We ran rev-vdW-DF2 on the reaction Ru(EtCp)* + H* → Ru* + EtCpH* on Ru(10-11) (EtCpH: 1-ethylcyclopentadiene) (remark: the saddle is only one stage's, and another may be higher; DFT didn't follow the whole path) and found that its Ru-C separation at the saddle point for the dissociating bond is 3.38 Å, its C–H distance in the transition state, forming bond is 1.13 Å, its imaginary frequency of the transition state (magnitude, rigid slab) is 88 cm-1, its net QTAIM charge on the adsorbate in the transition state is -0.48 e and its zero-point energy correction to the forward activation energy is 0.02 eV.